| compound | space group | case | method | remark | result |
|---|---|---|---|---|---|
| Zr4TiZn | P4/mmm | (101) surface, 6.0 Å film | DFT-r2SCAN | - | surface energy 1.9 J/m2 |
| Li2BrI | I-42d, #122 | - | SevenNet-l3i5 (machine-learned potential) | without LO-TO splitting | top optical phonon 327 cm-1 |
| wolframite-type magnesium molybdate | - | zirconium substituting for molybdenum, 25% Zr | DFT-HSE06 | - | lattice constant a 4.708 Å; lattice constant b 5.736 Å; lattice constant c 5.020 Å; change in volume per atom 4.095 % |
| Ti-Co compound Ti2Co | Fd-3m, #227 | tungsten substituting for titanium (6-fold site), 1 in 16 | MS1 | - | density of states within about 0.4 eV of the Fermi level 1.108 states/eV per atom |
| Mg2Sc2Ir4B (magnesium scandium iridium boride) | I4/mmm, #139 | (1 0 1) face, 4.7 Å film | HSE12s | - | work function 4.3 eV |
| Pt3Ag7 | - | (110) film, about 9 Å thick ({111} on the underlying cubic axes), with Cu for the outermost Ag | DFT-HSE06 | - | theoretical band gap 0.0 eV |
| NaGaO2 | Pna21 | (010) surface, 10.8 Å film | DFT-PBEsol | - | theoretical band gap 2.4 eV |
| Rh-Ni compound Rh2Ni3 | R-3m, #166 | - | SevenNet-l3i5 (machine-learned potential) | - | lowest optical phonon at the zone centre (negative if imaginary) 65.24 cm⁻¹ |
| 2H-molybdenum diselenide | P63/mmc, #194 | nickel substituting for molybdenum, 1 in 8 | HSE06+D3(BJ) | - | substitution energy 4.3 eV |
| Ga8Te3Se5 | Cm | - | PBEsol+D3 | - | theoretical band gap 0.6 eV |
| Sc3RuGa3Ge2 (scandium ruthenium gallium germanide) | P31m, #157 | lutetium substituting for scandium, 1 in 9 | optB88-vdW | doubtful: it includes the strain energy of another functional's geometry | substitution energy 0.1 eV |
| Y-Ti-Ir compound YTi2Ir2 | I4/mmm, #139 | (1 0 0) face, 4.2 Å film | r2SCAN+SOC | - | work function 3.8 eV |